Computed values

formula; space group; method; result
trigonal Ga2InLuO6; No. 164; MACE-MPA-0 (machine-learned potential); "G_VRH 73.49 GPa; E_Hill 192.2 GPa; single-crystal elastic constant C11 246.3 GPa; single-crystal elastic constant C12 125.5 GPa; single-crystal elastic constant C13 128.0 GPa; single-crystal elastic constant C33 245.2 GPa"
FeAu7; I4/mmm; EAM (force field); "G_VRH 38.86 GPa; E_Hill 108.7 GPa; VRH Poisson's ratio 0.398; isotropic aggregate VP 3.535 km s⁻¹; transverse sound velocity vt of the polycrystalline aggregate 1.454 km s⁻¹; Debye characteristic temperature from elastic data 193.6 K"